r2SCAN on HSE06 geometries predicts that the Sr-Sr pair (Sr<sub>Hf</sub>–Sr<sub>Hf</sub>) in polar orthorhombic hafnium(IV) oxide (No. 29) (charge -1, spin 1/2, about C1 symmetry, nucleus: Sr with 8 O at 2.31 to 3.12 Å, part of the defect, 3.35 Å from the atom with the most spin) (remark: the electron may be partly the host's own) has an electric quadrupole coupling constant of strontium-87 of -62.4 MHz and a Voronoi atomic spin population ρ of 0.000 electrons.

PBEsol on HSE06 geometries predicts that a Si dangling bond (backed by two Si and one O) (charge +1; 1.0 Å into the Si from the Si/SiO2 interface at the channel's upper face; nearest its centre are Si at 0.0 Å, O at 1.6 Å and Si at 2.3 Å) in a stack of HfO<sub>2</sub> on SiO<sub>2</sub>/Si(001) (remark: atoms' shifts narrowly missed their lab check; one small model of the interface) has a defect-induced initial-state Si 2p core-level shift for one atom 3.3 Å from the defect center of 0.50 eV, a defect-induced initial-state O 1s core-level shift for one atom 3.6 Å from the defect center of 0.21 eV, a mean defect-induced chemical shift of the silicon 2p binding energy (initial state, 3 atoms at 3.8 Å from the defect centre) of 0.33 eV, a change in Si 2p binding energy on introducing the defect (initial-state model, single-atom value, 3rd highest among 3 kinds of site 3.9 Å from the defect centre) of 0.17 eV, an initial-state ΔBE of Si 2p induced by the defect, mean of 2 atoms at 3.9 Å from the defect's centre, the 2nd most positive of 3 sorts at that distance of 0.30 eV and a defect-induced initial-state Si 2p binding-energy shift for one atom 3.9 Å from the defect center (highest value among 3 site types at that distance) of 0.36 eV.

transition-state theory on r2SCAN+rVV10 gives an isolated Al adatom at the B-type step (triangular microfacet) on Re(0001) (remark: this method missed its lab check on barriers) an adatom jump rate per path on the terrace at 25 °C of 1.6e+08 s⁻¹, an adatom jump rate per path on the terrace at 100 °C of 1.2e+09 s⁻¹, an adatom jump rate per path on the terrace at 250 °C of 1.2e+10 s⁻¹ and an adatom jump rate per path on the terrace at 400 °C of 4.4e+10 s⁻¹.

transition-state theory on RPBE//r2SCAN+rVV10 predicts that the ligand transfer O* + CH3COCl → O-CO(CH3)* + Cl*, which hands Cl to a top Mo atom (originally bonded to 6 O) on clean (010) facet of α-MoO<sub>3</sub> (simulation cell with a 1.29 nm² cross-section parallel to the surface) (remark: not checked against measurements; the slab may be too thin) has a lg(r/s⁻¹) per free surface site at 150 °C, starting from the gas at a pressure of 1 Torr of -24.1, a lg(r/s⁻¹) per free surface site at 250 °C, starting from the gas at a pressure of 1 Torr of -19.3 and a lg(r/s⁻¹) per free surface site at 350 °C, starting from the gas at a pressure of 1 Torr of -16.1.

harmonic transition-state theory on rev-vdW-DF2 predicts that the reaction AlH2(N(CH3)3)* → AlH(N(CH3)3)* + H* on Al-terminated NiAl(100) (remark: this method missed its lab check on barriers) has a log10 of the rate constant of the forward reaction in s⁻¹ at 200 °C of 10.2, a log10 of the rate constant of the forward reaction in s⁻¹ at 300 °C of 10.8, a log10 of the rate constant of the forward reaction in s⁻¹ at 400 °C of 11.1 and a log10 of the backward rate constant in site⁻¹ s⁻¹ at 300 °C and unit coverages of 8.6.

HSE06 predicts that the Ti-C pair (Ti<sub>Si</sub>–C<sub>Si</sub>) in beta-trisilicon tetranitride (charge -3, spin 1/2, about C1 symmetry, nucleus: Si with 4 N at 1.70 to 1.76 Å, 2.95 Å from the atom with the most spin) has a Voronoi atomic spin population ρ of 0.002 electrons, an atomic s spin population ρ<sub>s</sub> (PAW sphere) of 0.001 electrons and a site-projected net spin of p character (PAW sphere) of 0.001 electrons.

r2SCAN gives an O atom (bonded to 1 In and 3 Zn; 3.76 Å from the defect) at interstitial H (charge -1; as a hydroxyl; nearest metals Zn at 2.3 Å, In at 2.4 Å, Zn at 2.5 Å, Zn at 2.6 Å and In at 3.1 Å) in non-crystalline In-Zn oxide of metal composition In:Zn = 1:2 (remark: not checked against measurements; a learned potential made the glass; it may ionize in a larger cell; metals trap two of the electrons, and in HSE06 such forms are almost never as stable as charge +1; includes a lasting rearrangement of the glass; without the cell's charged background, about 0.2 eV higher per unit of positive charge; with the core hole its sign may differ) an O 1s XPS binding energy shift (initial-state approximation) referenced to the mean of all O sites in the defect-free film of 0.04 eV and a change in the atom's initial-state O 1s binding energy on introducing the defect of 0.21 eV.

DD-PBE0 on HSE06 geometries gives a Cr-on-Hf substitution in hafnium zirconate (HfZrO<sub>4</sub>) (No. 7) (polar orthorhombic phase, Hf/Zr in alternating (001) planes, q = -2, S = 2, approx. C1 symmetry) a total spin population on the Cr atoms of 3.71 electrons, a total spin population on the Hf atoms of 0.02 electrons, a total spin population on the O atoms of 0.23 electrons and a total spin population on the Zr atoms of 0.04 electrons.

B2GP-PLYP-D3(BJ)//ωB97X-D3(BJ) predicts that the gas-phase ion-pair formation e⁻ + B(NMe2) → B⁻ + NMe2⁺ (rearranged) + e⁻ (remark: not checked against measurements) has a thermochemical reaction threshold ΔE(0 K) of 10.64 eV.

DD-r2SCAN predicts that Mn on Mg's site in MgO (Fm-3m) (net spin 3 μB at charge +2 and 4 μB at charge +1) (remark: such values missed their lab check) has an emission FWHM at 0 K for electron capture in charge state +2 of 0.81 eV.

DD-RSH-CAM gives a Hf-on-B substitution in Al<sub>7</sub>BN<sub>8</sub> (No. 8) (ordered phase of the alloy) (remark: a lower state may be missing; the carriers may be the host's own; a charge may not be stable; a further charge may be stable; this method missed its lab check) a lowest stable charge state of -1 e.

r2SCAN+rVV10 gives the reaction B-O + H2S → B-SH + H-O of one molecule with one B-O bond in borophosphosilicate glass with three B and two P to 14 Si (modelled as Si28B6P4O75) (at one 1.35 Å bond picked as typical, with the attacked B bonded to 3 O, and the leaving O to 1 B and 1 Si at an angle of 142° to the bond, at the transition state) (remark: the glass is a bond-switching model) an imaginary frequency ν‡ with the rest of the glass network frozen of 915 cm-1, a B–O distance (attacked atom to leaving atom) of 1.60 Å, a separation between the B under attack and the incoming molecule's S of 2.08 Å, a S(molecule)–H(transferred) distance of 1.67 Å and a distance between the leaving-group oxygen and the transferring hydrogen of 1.19 Å.

optB88-vdW//rev-vdW-DF2 gives Mo(C<sub>6</sub>H<sub>6</sub>)<sub>2</sub>* on Si-terminated tetragonal MoSi<sub>2</sub>(112) with Cl* preadsorbed at 6.1 nm⁻² (1.65 nm² of surface per periodic cell) (remark: the same calculation in rev-vdW-DF2 missed its lab check on clean surfaces; the surface itself rearranges; includes a transfer of charge that depends on the cell, and is probably overstated; the search may have missed a lower arrangement of the layer; may include a further rebuilding of the surface) a surface binding energy of the adsorbate, E<sub>b</sub> (negative if bound) of -1.56 eV and a ΔE<sub>ads</sub> relative to the clean surface (positive = weaker adsorption) of -0.41 eV.

r2SCAN+rVV10 gives a Pd interstitial defect in rhombohedral dibismuth tritelluride a net atomic charge of Pd from Bader analysis, defect charge state 0 of -0.29 e.

r2SCAN on HSE06 geometries gives a Na-on-In substitution in cubic indium monophosphide (No. 216) (-1 charge state, S = 1/2, near-C3v symmetry) a total spin population on the In atoms of 0.00 electrons, a total spin population on the Na atoms of 0.05 electrons and a total spin population on the P atoms of 0.95 electrons.

B3LYP-D4/C-PCM gives aqueous acid attack by H<sub>3</sub>O⁺ on cluster-modeled SiGe (SiH(GeH<sub>3</sub>)<sub>2</sub>-GeH<sub>3</sub>) with hydrolytic Si-Ge bond rupture (3 additional explicit water molecules, 1 M etchant, direct pathway without adduct formation) (remark: this method missed its lab check; probably too high, as the hydronium must stay beside the bond; ωB97M-V's barriers for Ge and SiGe are far above those from measured etch rates) a G(top) − G(bottom) at 25 °C for the two points that set the ωB97M-V barrier of 184.1 kJ/mol.